Formula & System & Method & Remark & Result \\
\hline
gas-phase reaction Ga(OEt) → GaH + MeCHO & - & ωB97M-V//PBE0-D3(BJ) & not checked against measurements & ΔH(298 K) of reaction 189.4 kJ/mol; ΔGr at 298 K and 1 bar 148 kJ/mol; ΔGr at 500 K and 1 bar 118 kJ/mol; ΔGr at 700 K and 1 bar 87 kJ/mol \\
gas-phase dissociative electron attachment e⁻ + B(iPr)Cl2 → BCl2 + iPr⁻ & - & r2SCAN-D4//ωB97X-D3(BJ) & not checked against measurements & 0 K thermochemical limit for the reaction 4.22 eV \\
unsupported (001) nanosheet comprising 6 cationic layers of m-HfO2 (P21/c) & each face losing 1 O per 26 Å² and gaining 2 F for every O lost & r2SCAN+rVV10 & not checked against measurements & diagonal component of the surface stress tensor along the 5.09 Å cell edge (tension positive) 1.28 N/m; surface stress component perpendicular to the 5.09 Å axis (positive in tension) 0.46 N/m; surface shear stress magnitude along the 5.09 Å cell vector 1.25 N/m \\
Al(111) with 0.9 H per nm² on its terrace & etch step *AlH + *H → AlH2(g) (the Al is an adatom, and takes H from the terrace), 1.10 nm² cell & rev-vdW-DF2//r2SCAN+rVV10 & not checked against measurements; the open-shell product is less sure & energy to desorb the gaseous product 2.32 eV \\
dissociation of adsorbed cyclo[CH(SiH)CHCHCHCH] into adsorbed Cp and SiH on the Si-terminated (10-11) surface of hexagonal MoSi2 & - & r2SCAN+rVV10//rev-vdW-DF2 & the same calculation in rev-vdW-DF2 missed its lab check & intrinsic activation energy of the surface step, from the adsorbed reactant 0.88 eV \\
4H-SiC & Sn_{C} defect, site 2b, first coordination shell 4 × Si, average site–Si distance 1.88 Å & r2SCAN with HSE06 band edges & a charge may not be stable; an unsure finite-size correction; the host's gap may be too narrow & trap level Et − Ev (3+/2+) 0.28 eV; trap depth Ec − Et (3+/2+) 2.86 eV \\
SiI4 adsorbate on a clean TiSi2(001) substrate (C54 phase) & not dissociated, surface concentration 0.64E14 cm-2 & rev-vdW-DF2 & not checked against measurements; may include a relaxation of the slab itself; partly dissociated, with a bond stretched by over 18%; the thin slab distorts; the surface is metastable, as it has a lower form; at best metastable, as a reacted form is lower in r2SCAN+rVV10; a bond of the surface opens & adsorption energy, defined as E(adsorbate/surface) − E(surface) − E(free adsorbate) -3.57 eV \\
a free-standing (001) film of 4 cation layers cut from polar orthorhombic (Pca21) Hf0.5Zr0.5O2 & polar axis c, Hf and Zr in alternate planes, with 2 H2O taken up on each face and 1 × (H⁺ taken off on the positive face and H⁺ added on the negative face) per 26 Å² cell & HSE06 on r2SCAN+rVV10 geometries & not checked against measurements; rough, as the bare film leaves this phase & total adsorption energy E_ads of H2O per cell, referenced to the clean film (negative = exothermic) -4.839 eV \\
gaseous AsF⁺ & doublet, cation of: arsenic monofluoride & ωB97X-D3(BJ) & - & Hirshfeld partial charge on arsenic 1.03 e; Hirshfeld partial charge on fluorine -0.03 e; unpaired spin population on arsenic from Hirshfeld analysis 0.91; unpaired spin population on fluorine from Hirshfeld analysis 0.09 \\
amorphous Si40O40N18C10H14 cell representing SiOCN with 11 at.% H & one Kr atom, static structure, most stable location in one simulation box, center-to-nearest-atom distance in undisturbed glass: 2.87 Å, shortest contact: Kr···H 2.81 Å & r2SCAN+rVV10 & the glass is a bond-switching model & Bader charge on Kr 0.00 e; maximum displacement d_max of any glass atom 0.20 Å; energy cost of deforming the glass 0.00 eV \\
V_O defect in the interface region of a-HfO2 on a-Al2O3 & 4.2 Å deep in a-Al2O3 from interface 2, bonded to 3 Al, for EF at the valence band edge of a-HfO2 and O2 molecules as the reservoir & HISS & one site in one model; a nearby site is lower; a lower state of another sort isn't counted; a lower structure may be missing; not checked against measurements & E_f (q = +2) -2.03 eV \\
TiN(111), with a full layer of O in the places of the next N, and H on one O in three versus methylated amorphous SiO2 (a model of SiOCH), with 2.8 Si-CH3 and 1.4 OH per nm² & initial uptake of bis(ethylcyclopentadienyl)ruthenium after the inhibitor acetic acid (100 Pa; a full layer wherever it stays), precursor at 10 Pa & transition-state theory on r2SCAN+rVV10 (no better than guessing on published processes) & this method missed its lab check on sticking probabilities; first steps on ideal surfaces, not a film's selectivity; one patch of a glass that a learned potential made; the slab may have a lower form; this approach missed its lab check on selectivity; uptake on oxidised TiN is rough & decimal log of the ratio of uptake rates on oxidized TiN and on SiOCH at 250 °C 9.3; decimal log of the ratio of uptake rates on oxidized TiN and on SiOCH at 350 °C 7.0 \\
SnO2 (P42/mnm) with Sb on 2.08% of the Sn sites (5.7×10²⁰ cm⁻³) & periodic array of neutral dopants, at the undoped r2SCAN lattice, no spin-orbit coupling & r2SCAN meta-GGA & not checked against measurements & number of free electrons donated by each dopant atom 1 \\
substitutional Rh on the Mo site in freestanding 2H-MoTe2 monolayer & - & HSE06 hybrid DFT & the spin is unsure; may be a broken-symmetry spin state; such sites, shapes and spins missed their lab check & total magnetic moment (spin only) in charge state +1 0.0 μ_B; total magnetic moment (spin only) in charge state 0 1 μ_B; total magnetic moment (spin only) in charge state -1 0.0 μ_B \\
rutile TiO2 with 2 Er for Ti and 1 O vacancy in 8 formula units & lowest arrangement found, stress-free, space group Imm2, the ideal rutile cell's axes a ≤ b, single domain at 0 K and fixed strain & DFT-LDA & the same calculation in r2SCAN+rVV10 missed its lab check; undoped rutile TiO2 comes out much too soft & mean static relative permittivity 32.3; static εr (E ∥ a) 29.4; static κ along the b axis 29.4; static k value in the c direction 38.2 \\
gas-phase dissociative electron attachment e⁻ + Co(CO)2(NO)(NCMe) → Co(CO)2(NO)⁻ + MeCN & NCMe: acetonitrile & r2SCAN-D4//ωB97X-D3(BJ) & not checked against measurements & 0 K thermochemical limit for the reaction -0.88 eV \\
Co substituting for Si at the coincidence interface of B20 CoSi(001) with bcc Ta(110) & one antisite per 1.15 nm² of interface, 6:15 surface-cell match, rotation angle 1°, Ta under 2.7% and -3.2% in-plane strain & r2SCAN meta-GGA & not checked against measurements; an idealized interface, with no sites tried inside the Ta; a lower structure may exist; the host has moments that may be an artifact; the interface was relaxed in a higher electronic state & energy of the solute at its most stable segregation site minus that on a substitutional site in bulk CoSi -1.07 eV \\
V_O defect in the interface region of a-Al2O3 on a-InGaZnO4 & 0.7 Å into the amorphous InGaZnO4 from interface 2, total charge +2, reaction: H in the O vacancy + H on a nearby anion → the vacancy + H2 & HSE06 hybrid DFT & one path at one site in one model; may include a change elsewhere in the stack; not checked against measurements & activation energy of the forward reaction 1.19 eV; reverse energy barrier 0.28 eV; EFS − EIS 0.91 eV \\
amorphous Ta2O5 with 4.7 OH per nm² & reaction O-H* + HfCl4 → O-HfCl3* + HCl at a full inhibitor layer of trimethoxy(propyl)silane (bound by Si(nPr)(OMe)3 + H* → SiC5H13O2* + CH4O; 1.6 per nm²), 1.27 nm² cell & r2SCAN+rVV10 & one patch of a glass that a learned potential made; the slab has a lower form & interatomic distance between the reacting hydrogen and chlorine atoms at the transition state 1.49 Å; interatomic distance between the reacting hafnium and oxygen atoms at the transition state 2.01 Å; interatomic distance between the reacting oxygen and hydrogen atoms at the transition state 1.27 Å; interatomic distance between the reacting hafnium and chlorine atoms at the transition state 3.23 Å \\
C6H4N3 monoanion in an aqueous medium & singlet; ligand, in any protonation state: benzotriazole & ωB97M-V/SMD//B3LYP-D4 with 12 explicit outer waters & - & mean sum of IAO partial charges on the outer water molecules -0.36 e \\
gaseous SiOBr2 & name: dibromooxosilicon & ωB97X-D3(BJ) & - & Hirshfeld partial charge on silicon 0.47 e; Hirshfeld partial charge on oxygen -0.45 e; per-atom Br Hirshfeld charge -0.01 e \\
gas-phase dissociative electron attachment e⁻ + AlPhCl2 → AlCl2 + Ph⁻ & - & CCSD(T)//ωB97X-D3(BJ) & not checked against measurements & 0 K thermochemical limit for the reaction 2.97 eV \\
N occupying the oxygen site in a-InGaZnO4 cooled from the melt at 3 K/ps & O site originally coordinated by Ga (1.85 Å) and three Zn (2.03, 2.07 and 2.09 Å) & HSE06 (relaxed in HSE06) & a learned potential made the glass; not checked against measurements, and a related check on crystals missed; one site in one model & O-vacancy filling reaction energy vs. ½N2 (q_empty = 0, q_filled = -1, EF at CBM, favorable below zero) -0.39 eV; O-vacancy filling reaction energy vs. ½N2 (q_empty = +2, q_filled = -1, EF at CBM, favorable below zero) -0.08 eV \\
gas-phase ion-pair formation e⁻ + Sn(nBu)Cl2 → SnCl2⁻ + nBu⁺ (rearranged) + e⁻ & - & B2GP-PLYP-D3(BJ)//ωB97X-D3(BJ) & not checked against measurements & 0 K thermochemical limit for the reaction 6.34 eV \\
bare MgO(100) & reaction MgCl2(PMe3)* + PMe3(g) → MgCl2(PMe3)2* at a top Mg atom (originally bonded to 5 O), 1.41 nm² cell & ωB97M-V//r2SCAN+rVV10 & not checked against measurements; a state may be metastable & ligand uptake energy (negative = exothermic) -0.66 eV \\
gas-phase dissociative electron attachment e⁻ + SiMe3(NMe2) → SiMe3 + NMe2⁻ & - & CCSD(T)//ωB97X-D3(BJ) & not checked against measurements & 0 K thermochemical limit for the reaction 3.61 eV \\
extra Ru atom in OSG (SiCOH) with a methyl group on every Si & q = 0, ensemble mean over amorphous models, lowest-energy site in each & r2SCAN meta-GGA & this method missed its lab check; the glass is a bond-switching model & d_min(Ru–X), X = any neighbouring atom 1.55 Å \\
cyclo-CCCH(O)CHCH adsorbed on Ir(211) & - & rev-vdW-DF2 & - & q_ads (Bader) -0.81 e; ΔΦ_ads at an area of 1.09 nm² per adsorbate -0.52 eV; upper end of the adsorbate's harmonic vibrational spectrum 3047 1/cm \\
the reaction Ru(tmm)(CO)3* → Ru(CO)3* + tmm* on Ru(0001) precovered with 3.1 tmm per nm² & 1.59 nm² cell, tmm: trimethylenemethane & optB88-vdW//rev-vdW-DF2 & the same calculation in rev-vdW-DF2 missed its lab check on clean surfaces' barriers; only an estimate, as no saddle converged; it binds differently on the clean surface; the clean surface's value is doubtful & transition-state destabilization relative to the clean surface, both energies referenced to the gas (positive = less stable) 4.83 eV \\
the gas-phase dissociation Hacnac → CH3NHC(CH3)CHCO + CH3 & parent molecule: 4-methylamino-3-penten-2-one & CCSD(T)//ωB97X-D3(BJ) & not checked against measurements & 0 K bond dissociation energy 3.65 eV \\
aqueous cleavage of the Si-B bond of SiH2(OH)-BH3⁻ (a cluster model of boron-doped silicon) by HF2⁻ & 3 more waters included explicitly, 1 mol dm⁻³ etchant, proceeds directly with no adduct & ωB97M-V/SMD//B3LYP-D4 & this method missed its lab check; continuum solvation is poor at so high a charge & gas-phase electronic term ΔE‡_gas of the Gibbs energy of activation at 25 °C 288.8 kJ/mol; implicit solvation contribution to the free energy barrier at 25 °C -232.2 kJ/mol; ΔZPE term of the free-energy barrier ΔG‡ at 25 °C 11.3 kJ/mol; thermal enthalpy correction to ΔG‡ (excluding ZPE) at 25 °C -2.4 kJ/mol; −TΔS contribution to ΔG‡ at 25 °C 51.7 kJ/mol \\
gas-phase dissociation HfF4(OH2)⁺ (in loosely held pieces) → HfF3(OH2)⁺ + F & - & ωB97M-V//ωB97X-D3(BJ) & not checked against measurements; DFT may falsely share the charge between the ion's pieces & dissociation energy at 0 K 1.17 eV \\